Task: estimate the r²SCAN-D4/SMD//B3LYP-D4 with 12 explicit outer waters result for the aqueous [TiF(H₂O)₅]³⁺/²⁺ couple (remark: the method's mean absolute error on like measurements is 0.30 V).
Answer: standard reduction potential E° versus the standard hydrogen electrode 0.14 V

Task: estimate the ωB97M-V/SMD//B3LYP-D4 with 12 explicit outer waters result for the reduction [WOF₄(OH)]⁻ + e⁻ → [WOF₄(OH)]²⁻ in water (remark: the method's mean absolute error on like measurements is 0.19 V).
Answer: standard reduction potential E° versus the standard hydrogen electrode -0.15 V

Task: estimate the ωB97M-V/SMD//B3LYP-D4 with no outer waters and a literature proton hydration energy result for the 1e⁻ reduction of aqueous [CuF₂(H₂O)₄]⁺ (remark: this method missed its lab check; the method's mean absolute error on like measurements is 0.49 V).
Answer: standard reduction potential E° versus the standard hydrogen electrode 3.02 V

Task: estimate the ωB97M-V/C-PCM//B3LYP-D4 with no outer waters result for the aqueous-phase redox equilibrium [GeCl(OH)₄]⁻ + 2 e⁻ + 2 H⁺ ⇌ [GeCl(OH)₂]⁻ + 2 H₂O (remark: the same calculation in ωB97M-V/SMD missed its lab check).
Answer: standard reduction potential E° versus the standard hydrogen electrode -0.14 V

Q: What does ωB97M-V/C-PCM//B3LYP-D4 with no outer waters and a literature proton hydration energy give for the aqueous half-reaction [TiF2(H2O)4]²⁺ + e⁻ ⇌ [TiF2(H2O)4]⁺ (remark: the same calculation in ωB97M-V/SMD missed its lab check)?
A: The standard reduction potential E° versus the standard hydrogen electrode is 1.61 V.

Task: estimate the r²SCAN-D4/SMD//B3LYP-D4 with no outer waters result for the aqueous-phase redox equilibrium [GeF₃(OH)₂]⁻ + 2 e⁻ + 2 H⁺ ⇌ [GeF₃]⁻ + 2 H₂O (remark: the same calculation in ωB97M-V/SMD missed its lab check; the method's mean absolute error on like measurements is 0.26 V).
Answer: standard reduction potential E° versus the standard hydrogen electrode -0.20 V

Task: estimate the PBE0-D3(BJ)/SMD//B3LYP-D4 with no outer waters and a literature proton hydration energy result for the aqueous half-reaction [TiCl3(H2O)3]⁺ + e⁻ ⇌ [TiCl3(H2O)3] (remark: the same calculation in ωB97M-V/SMD missed its lab check; the method's mean absolute error on like measurements is 0.38 V).
Answer: standard reduction potential E° versus the standard hydrogen electrode 0.80 V

Q: What does DLPNO-CCSD(T)/CBS//B3LYP-D4 plus ωB97M-V/SMD solvation with no outer waters give for the aqueous half-reaction [PtCl(OH)5]²⁻ + 2 H⁺ + 2 e⁻ ⇌ [PtCl(OH)3]²⁻ + 2 H2O (remark: the same calculation in ωB97M-V/SMD missed its lab check; the method's mean absolute error on like measurements is 0.29 V)?
A: The standard reduction potential E° versus the standard hydrogen electrode is 0.92 V.

Task: estimate the ωB97M-V/C-PCM//B3LYP-D4 with no outer waters and a literature proton hydration energy result for the aqueous half-reaction [WO₂F₃(OH)]²⁻ + e⁻ → [WO₂F₃(OH)]³⁻ (remark: the same calculation in ωB97M-V/SMD missed its lab check).
Answer: standard reduction potential E° versus the standard hydrogen electrode -2.35 V

Task: estimate the LC-ωPBE-D3(BJ)/SMD//B3LYP-D4 with no outer waters and a literature proton hydration energy result for the aqueous [Ni(NH₃)₅(H₂O)]³⁺/²⁺ couple (remark: the same calculation in ωB97M-V/SMD missed its lab check; the method's mean absolute error on like measurements is 0.44 V).
Answer: standard reduction potential E° versus the standard hydrogen electrode 1.57 V

Q: What does ωB97M-V/SMD//B3LYP-D4 with 12 explicit outer waters give for the one-electron reduction of aqueous [Cu(C₃H₅O₃)(H₂O)₄]⁺ to neutral [Cu(C₃H₅O₃)(H₂O)₂] with release of 2 H₂O (ligand, in any protonation state: L-lactate) (remark: the method's mean absolute error on like measurements is 0.19 V)?
A: The standard reduction potential E° versus the standard hydrogen electrode is 0.19 V.

Q: What does ωB97M-V/SMD//B3LYP-D4 with 12 explicit outer waters plus a DLPNO-CCSD(T) correction found without them give for the aqueous half-reaction [SbF4(OH)2]⁻ + 2 H⁺ + 2 e⁻ ⇌ [SbF4(H2O)]⁻ + H2O (remark: the method's mean absolute error on like measurements is 0.08 V)?
A: The standard reduction potential E° versus the standard hydrogen electrode is 0.49 V.

Task: estimate the r²SCAN-D4/SMD//B3LYP-D4 with no outer waters and a literature proton hydration energy result for the reduction [TiCl(OH)₄]⁻ + e⁻ → [TiCl(OH)₄]²⁻ in water (remark: the same calculation in ωB97M-V/SMD missed its lab check; the method's mean absolute error on like measurements is 0.26 V).
Answer: standard reduction potential E° versus the standard hydrogen electrode -1.85 V

Q: What does PBE0-D3(BJ)/SMD//B3LYP-D4 with 12 explicit outer waters give for the aqueous half-reaction [VO2F2]⁻ + H2O + e⁻ ⇌ [VOF2(OH)2]²⁻ (remark: the method's mean absolute error on like measurements is 0.19 V)?
A: The standard reduction potential E° versus the standard hydrogen electrode is 0.41 V.

Task: estimate the ωB97M-V/SMD//B3LYP-D4 with no outer waters and a literature proton hydration energy result for the reduction [NiCl₄(H₂O)₂]⁻ + e⁻ → [NiCl₄(H₂O)₂]²⁻ in water (remark: this method missed its lab check; the method's mean absolute error on like measurements is 0.49 V; a species may have a lower form).
Answer: standard reduction potential E° versus the standard hydrogen electrode 1.97 V

Task: estimate the ωB97M-V/SMD//B3LYP-D4 with no outer waters and a literature proton hydration energy result for the aqueous half-reaction [Co(C10H12N2O8)]⁻ + H2O + e⁻ ⇌ [Co(C10H12N2O8)(H2O)]²⁻ (ligand, in any protonation state: ethylenediaminetetraacetate) (remark: this method missed its lab check; the method's mean absolute error on like measurements is 0.49 V).
Answer: standard reduction potential E° versus the standard hydrogen electrode 0.36 V